DFT results

Compound  Space group  Theory  ρ_calc [g/cm3]  Energy relative to the most stable decomposition products [meV atom⁻¹]  Cohesive energy [eV per atom]  experiment
rhombohedral lead sulfide (PbS)  No. 160  r2SCAN  3.43  151  3.40  PbS (Fm-3m): cohesive energy = 570 kJ/mol (heats of formation); PbS (cubic, Fm-3m): density = 7.6 g/cm³ (298 K)